formula & symmetry & functional & formation energy [eV atom⁻¹] \\
\hline
Na₂ZnGe₂S₆ & Cc & r²SCAN+rVV10 & -0.84 \\
BaHgS₂ & Pmc2₁ & DFT (PBEsol) & -1.23 \\
full-Heusler Cu₂MnIn & - & RPBE & 0.05 \\
Heusler Pd₂ZrSn & - & HSE06 hybrid DFT & -0.91 \\